Calculated properties

formula, symmetry, method, result
YAg(CO3)2, "C2/c, #15", HSE06 hybrid DFT, calculated min. direct gap 4.97 eV; calculated E_gap with SO coupling 4.92 eV
VCr3, "Fm-3m, #225", r2SCAN meta-GGA, net magnetic moment μ 0.12 μB/atom
Rh2Pd2Pt3, "C2/m, #12", r2SCAN meta-GGA, ⟨V_Bader⟩(Rh) 13.8 Å^3; ⟨V_Bader⟩(Pd) 13.9 Å^3; ⟨V_Bader⟩(Pt) 16.1 Å^3
Cu2FeAsO6, "P1, #1", r2SCAN+U, valence-band separation Ev1 − Ev2 within the VBM spin channel 0.14 eV
Sc3Pd2Zn7, "R-3m, #166", r2SCAN meta-GGA, L* 73; a* coordinate in CIELAB color space 8; CIELAB yellow-blue coordinate b* 4; CIELAB chroma C* 9
Y3ZrAs4, "Cmmm, #65", r2SCAN meta-GGA, nearest-neighbour Zr–As distance 2.79 Å; nearest-neighbour Y–As distance 2.86 Å
Hf2Rh5AlB2, "P4/mbm, #127", r2SCAN meta-GGA, E_form -0.94 eV atom⁻¹
Y6Sb2AsSe3, C2/m, r2SCAN+rVV10, stiffness coefficient c11 165 GPa; stiffness coefficient c12 27.3 GPa; stiffness coefficient c13 29.1 GPa; stiffness coefficient c22 137 GPa; stiffness coefficient c23 68.0 GPa; stiffness coefficient c33 132 GPa
Rb6HgSe4, "P63mc, #186", r2SCAN+rVV10, me* in the ab plane 0.32 mₑ; electron m* (∥ c) 0.37 mₑ
HfTi2NiCu2Al3, "Amm2, #38", r2SCAN meta-GGA, ε2 at 0.5 eV excluding the intraband (Drude) term 49; ε2 at 0.75 eV excluding the intraband (Drude) term 60; ε2 at 1 eV excluding the intraband (Drude) term 46; ε2 at 1.25 eV excluding the intraband (Drude) term 31; ε2 at 1.5 eV excluding the intraband (Drude) term 28; ε2 at 2 eV excluding the intraband (Drude) term 22
InBS2, "R-3m, #166", r2SCAN meta-GGA, compression modulus 20 GPa
GdCuO2, "R-3m, #166", r2SCAN meta-GGA, Gd 5d electron count per atom (filled states) 1.2; centroid of the occupied Gd 5d PDOS (E_VBM = 0) -3.61 eV; Gd 4f electron count per atom (filled states) 7.1; centroid of the occupied Gd 4f PDOS (E_VBM = 0) -3.29 eV; Cu 3d electron count per atom (filled states) 9.6; centroid of the occupied Cu 3d PDOS (E_VBM = 0) -0.98 eV
CsAcSiSe4, P21/m, r2SCAN+rVV10, distance to the convex hull 0.0 meV atom⁻¹; E_coh per atom 4.45 eV atom⁻¹; crystallographic density Dx 5.21 g/cm^3; formation energy per atom including spin-orbit coupling -1.556 eV atom⁻¹
NaLiCd2F6, "R3, #146", r2SCAN meta-GGA, nearest-neighbour Li–F distance 2.03 Å; nearest-neighbour Cd–F distance 2.18 Å; nearest-neighbour Na–F distance 2.19 Å
Sc2RhGe3, "Cm, #8", r2SCAN meta-GGA, electronic density of states at the Fermi level N(EF) 0.51 per eV per atom
HfTi2P, "Cmcm, #63", r2SCAN meta-GGA, mean imaginary dielectric constant ε₂ due to interband transitions at wavelengths of 800 to 2500 nm 33
RbNi2Se3, "R-3m, #166", HSE06 hybrid DFT, calculated min. direct gap 1.09 eV; calculated E_gap with SO coupling 0.97 eV
CaIrGa, "Pnma, #62", r2SCAN meta-GGA, average Ca Bader charge 1.37 e; average Ir Bader charge -1.58 e; average Ga Bader charge 0.21 e
BiAsO4, P21/c, r2SCAN meta-GGA, stiffness coefficient c46 -9.3 GPa
FeWCl5, "C2/c, #15", r2SCAN+U+rVV10, average Fe Bader charge 1.35 e; average W Bader charge 1.80 e; average Cl Bader charge -0.63 e
Fe2TiO5, "C2/c, #15", r2SCAN+U, effective mass of conduction electrons along a direction inclined 34° to the reciprocal lattice vector a* 2.3 mₑ; effective mass mn* for electrons 34° away from the c axis 4.0 mₑ; me* along b 12 mₑ
Ce4CI2Br3, "C2/m, #12", r2SCAN+U, atomic volume 31.9 Å^3/atom
Cu2Al2SeS3, C2, r2SCAN meta-GGA, Cu 3d electron count per atom (filled states) 9.8; centroid of the occupied Cu 3d PDOS (E_VBM = 0) -1.57 eV; Al 3p electron count per atom (filled states) 1.6; Se 4p electron count per atom (filled states) 4.8; centroid of the occupied Se 4p PDOS (E_VBM = 0) -3.62 eV; S 3p electron count per atom (filled states) 4.8
Ti3PdN, "Pm-3m, #221", r2SCAN meta-GGA, Ti 3d electron count per atom (filled states) 2.7; barycentre of the filled part of the Ti 3d band referenced to the Fermi energy -2.09 eV; Pd 4d electron count per atom (filled states) 9.2; barycentre of the filled part of the Pd 4d band referenced to the Fermi energy -3.49 eV; N 2p electron count per atom (filled states) 4.2; barycentre of the filled part of the N 2p band referenced to the Fermi energy -5.55 eV